1. monoclinic N2TaZr in C2/m, No. 12: DFT-PBEsol heat of formation -1.6 eV atom⁻¹
2. monoclinic BrCl2IK4 in P2/m, No. 10, SL with (m, n) = (1, 1): MACE-MPA-0 (machine-learned potential) B_0 16 GPa
3. MoSe2 (molybdenum diselenide), nanosheet, parallel bilayer, Se-on-Mo stacking: PBE+D3(BJ) (remark: doubtful) VBM depth below vacuum 5.1 eV
4. PbI2 (lead iodide), nanosheet: PBE+D3(BJ) a-axis lattice constant 4.545 angstrom, mean nearest-neighbor separation 3.244 angstrom, thickness d from the bottommost to the topmost atom 3.813 angstrom
5. orthorhombic CN2NbV2 in Amm2, No. 38: PET-MAD-S 1.6 (machine-learned potential) mean atomic volume 10 Å3/atom
6. GaInS2, nanosheet, parallel bilayer, S-on-Ga stacking: PBE+D3 (remark: doubtful) VBM depth below vacuum 5.7 eV
7. trigonal MoSSeTe2W in P3m1, No. 156, SL with (m, n) = (1, 1): PBE+rVV10L mean atomic volume 22 Å3/atom
8. monoclinic Co2GeNiPdSi3 in Pm, No. 6, SL with (m, n) = (2, 2): DFT (r2SCAN) mean density of states in a window of roughly ±0.4 eV centred on E_F 0.343 states/eV per atom
9. BiSbSe3, sheet, two layers, parallel, Se over Se: PBE+D3(BJ) interlayer binding energy of the bilayer 0.227 J m⁻²
10. monoclinic P2SSeTh2 in P2_1/m, No. 11, SL with (m, n) = (2, 2): MACE-MPA-0 (machine-learned potential) mean atomic volume 22 Å3/atom
11. tetragonal SrMgF4 (strontium magnesium fluoride) in P4/mmm, No. 123: DFT-PBEsol hole eff. mass (directional harmonic avg.) 2.093 m_e
12. orthorhombic NbSi8Ta2Ti in C222, No. 21, SL with (m, n) = (1, 1): revPBE calculated VBM–CBM gap 0.0 eV
13. FeBr2 (iron(II) bromide), nanosheet: SevenNet-0 (machine-learned potential) (remark: doubtful: it includes the strain energy of another functional's geometry) heat of formation -0.6 eV atom⁻¹
14. STeW, nanosheet, bilayer, 180° twist, S above a hollow site: optB86b-vdW (remark: doubtful) VBM depth below vacuum 3.4 eV
15. orthorhombic WB4 (tungsten tetraboride) in Immm, No. 71: DFT-PBE calculated VBM–CBM gap 0.0 eV
16. Bi2SeTe2, nanosheet, parallel bilayer, Te-on-Se stacking: PBE+D3(BJ) E_vac − E_CBM 4.6 eV
17. hexagonal Ni7Si4 in P-6m2, No. 187: optB88-vdW (remark: doubtful: it includes the strain energy of another functional's geometry) heat of formation -0.4 eV atom⁻¹
18. orthorhombic FeNiPdPt in Pmmm, No. 47: DFT-PBEsol mean density of states in a window of roughly ±0.4 eV centred on E_F 0.923 states/eV per atom, degree of spin polarisation around E_F -53.52 %, maximum local spin moment 3.237 μ_B
19. Bi2Te3, sheet: hybrid DFT (HSE06) calculated VBM–CBM gap 1.5 eV
20. rhombohedral InN4ScY2 in R-3m, No. 166, SL with (m, n) = (1, 1): DFT (LDA) heat of formation -1.6 eV atom⁻¹
21. C15 HfV2 in Fd-3m, No. 227: SCAN calculated VBM–CBM gap 0.0 eV; vs observed: band gap 0 eV (C15 Laves (MgCu2 type), a metal, no gap)
22. orthorhombic Ge4HfTi2Zr in Pmm2, No. 25, SL with (m, n) = (2, 2): PET-MAD-S 1.6 (machine-learned potential) heat of formation -0.5 eV atom⁻¹
23. PdPtNi2Zn4 in Pmmm, 2 + 2 superlattice: DFT (r2SCAN) heat of formation -0.4 eV atom⁻¹
24. tetragonal Al8BaSr in P4/nmm, No. 129, SL with (m, n) = (2, 2): PET-OMAD-S (machine-learned potential) heat of formation -0.2 eV atom⁻¹